| compound | symmetry | case | functional | remark | result |
|---|---|---|---|---|---|
| Ca1 Cu1 O2 | P4/mmm | +1.2% biaxial strain in the (001) plane | DFT (PBE) | - | density of states within about 0.2 eV of the Fermi energy 0.201 states/eV per atom; average electron speed at the Fermi level 6.048 10⁵ m/s; E(ε) − E(0) 4.542 meV/atom; avg. in-plane stress (+ = tension) 4.912 GPa |
| MgNiH2 | P4/mmm | - | r²SCAN+rVV10 | - | density of states within about 0.2 eV of the Fermi energy 0.167 states/eV per atom; average electron speed at the Fermi level 8.107 10⁵ m/s |
| Mo1 Ta1 W2 | P2/m | - | DFT (PBEsol) | - | density of states within about 0.2 eV of the Fermi energy 0.378 states/eV per atom; average electron speed at the Fermi level 7.588 10⁵ m/s |
| Al2 Co3 Ni3 | P-6m2 | on the lattice of Ir3Co3Al2 | revPBE | - | density of states within about 0.2 eV of the Fermi energy 1.479 states/eV per atom; spin polarisation near the Fermi level -75.27 %; highest spin moment of any atom 1.402 Bohr magnetons |
| Al1 Au1 I4 | R-3m | at 0.5 GPa | r²SCAN+D3(BJ) | - | density of states within about 0.2 eV of the Fermi energy 0.818 states/eV per atom |
| Mo1 Ru1 V2 | Fm-3m | - | SCAN | - | density of states within about 0.2 eV of the Fermi energy 0.394 states/eV per atom |
| Co1 Fe1 Mn1 Ni5 | P4/mmm | on the lattice of MnFePtNi5 | DFT (PBEsol) | doubtful | density of states within about 0.2 eV of the Fermi energy 2.057 states/eV per atom; spin polarisation near the Fermi level -11.14 % |
| 1T-NbSe$_{2}$ | - | -1.5% biaxial strain in the (0001) plane | GFN1-xTB (tight binding) | - | density of states within about 0.2 eV of the Fermi energy 1.170 states/eV per atom; average electron speed at the Fermi level 2.237 10⁵ m/s; E(ε) − E(0) 1.888 meV/atom; avg. in-plane stress (+ = tension) -1.411 GPa |
| Ag1 Bi2 Cu2 Ni3 | Pmm2 | -2.4% uniaxial strain along [010] | MS2 | - | density of states within about 0.2 eV of the Fermi energy 0.626 states/eV per atom |
| VOCl | - | sheet, +1.2% biaxial strain in its plane | DFT (PBEsol) | - | density of states within about 0.2 eV of the Fermi energy 0.773 states/eV per atom; spin polarisation near the Fermi level 99.80 %; highest spin moment of any atom 1.852 Bohr magnetons; E(ε) − E(0) 2.633 meV/atom; mean in-plane stress (σ$_{xx}$ + σ$_{yy}$)/2 (negative in compression) 1.882 N/m |
| Pb2BiNbO6 | P4/mmm | - | RPBE | - | density of states within about 0.2 eV of the Fermi energy 0.173 states/eV per atom |
| Co1 Ni1 Ru1 Si6 | P3m1 | - | DFT (PBE) | - | density of states within about 0.2 eV of the Fermi energy 0.382 states/eV per atom |